Calculated properties

Task: estimate the PBEsol result for the Sc-Au-In compound Sc₅Au₄In (P4/mmm).
Answer: density of electronic states g(E) within roughly 0.4 eV on either side of the Fermi level 0.843 states/eV per atom

Task: estimate the r2SCAN+rVV10 result for the (100) surface of Fe6Ga2Al (C2/m) (3.9 Å film) (remark: doubtful: the cells may differ in a second way, such as a distortion that only some of them made, so their differences needn't come from the stated change).
Answer: net spin moment 1.9 μB per atom

Q: What does HSE06 give for Ga₄SbAs₃ (Cm) (remark: doubtful: it includes the strain energy of another functional's geometry)?
A: The energy relative to the composition-weighted average of GaAs and GaSb in their P63mc forms is 28.29 meV per atom.

Task: estimate the PBEsol result for Zn at the Al position in Y-Cu-Al compound YCu₂Al₃ (P6/mmm) (substituted fraction x = 1/18).
Answer: substitution energy E_sub 0.0 eV

Q: What does GAM give for scandium hafnium titanium nitride (Sc₃HfTiN₄) (C2/m) (remark: doubtful: it includes the strain energy of another functional's geometry)?
A: The formation energy is -1.0 eV/atom.

Task: estimate the HSE06 result for a neutral Ag vacancy in Ba-Ag-Ga compound BaAgGa₆ (P4/mmm) (32-atom simulation cell, with respect to the elemental phases) (remark: doubtful: it includes the strain energy of another functional's geometry).
Answer: defect formation energy 0.5 eV

Task: estimate the SG4 result for Sc₃RuGa₂Al₂Zn (Amm2).
Answer: V/N 17 Å³ per atom

Q: What does PBEsol give for the (1 0 0) surface of wurtzite-derived Mg₂SbN₃ (film 15.4 angstroms in thickness)?
A: The calculated minimum direct band gap is 1.484 eV.